DFT results

crystal; symmetry; theory; S-wave velocity of the polycrystalline material [km/s]; Debye temperature ΘD from the average sound velocity [K]
Rb4Li4SeSTe2; I4mm; LDA; 2.007; 222.4
FeRuCo4Ga8; No. 123; PET-OMat-S (machine-learned potential); 2.946; 408.8
Cs2YbBr3Cl; Immm; GGA-PBEsol; 1.354; 134.8
NbVIr6; P-6m2; HSE06; 3.352; 458.8
Cs3Rb2CuBiSb; No. 160; PET-OMat-S (machine-learned potential); 1.163; 108.7
Fe2PdB2; P4/mbm; r²SCAN; 3.524; 548.7
In2F3; C2/m; AM05; 1.706; 213.4
TaNb2MoW2; No. 12; PET-MAD-S 1.6 (machine-learned potential); 2.218; 288.7
CoNi3Cu4; No. 42; PET-OMat-S (machine-learned potential); 2.603; 388.0
CoAuAgSn2; No. 156; GGA-PBEsol; 1.400; 178.3
Pd5Ag2Au; No. 65; EAM (force field); 1.788; 241.6
CuInSeS; Cc; LDA; 2.197; 262.6
Sc6ON4; C2/m; SevenNet-l3i5 (machine-learned potential); 4.844; 686.8
Sr3CaZn4O8; No. 6; MACE-MPA-0 (machine-learned potential); 3.076; 423.5
Mg2Cd4Y3Ag3; Imm2; r²SCAN; 1.915; 229.6
BeZnCd8S4Te6; No. 6; PET-OMat-S (machine-learned potential); 1.773; 190.5
TaTi3V6Cu2; R3m; PET-OMAD-S (machine-learned potential); 2.796; 387.2
ScSbO4; No. 14; GGA-PBEsol; 4.202; 611.6
NiPt2AgCu4; Pmm2; SevenNet-l3i5 (machine-learned potential); 1.961; 276.4
K3Na3AsP2H3; R3; r²SCAN; 2.189; 254.0
La3Y3P2As4; C2; PET-OMat-S (machine-learned potential); 2.784; 308.5
Ta3VIr2Co4; No. 38; PET-OMat-S (machine-learned potential); 2.507; 349.6
Ba2Cu3NiP8; No. 115; PET-OMat-S (machine-learned potential); 2.813; 351.4
Ru3WNi2Cu2Al8; No. 69; GGA-PBEsol; 2.903; 411.8
Li8Ba2BiSb3; No. 6; PET-OMAD-S+D3(BJ) (machine-learned potential); 2.265; 263.3
NiPt3Ag5; Imm2; SevenNet-l3i5 (machine-learned potential); 1.521; 200.9
LaY2PS2; No. 1; PET-MAD-S 1.6 (machine-learned potential); 3.072; 355.6
FePd4CoPt3; No. 8; MACE-MPA-0 (machine-learned potential); 2.256; 307.3
Y3NiLiCuAl3; No. 190; PET-OMat-S (machine-learned potential); 2.591; 320.9
MgZn2HgSSe3; No. 6; MACE-MPA-0 (machine-learned potential); 1.911; 217.4
Co8Al3Si5; No. 1; PET-OMat-S (machine-learned potential); 4.097; 605.5
Ta2VN3; No. 155; PET-MAD-S 1.6 (machine-learned potential); 4.174; 635.9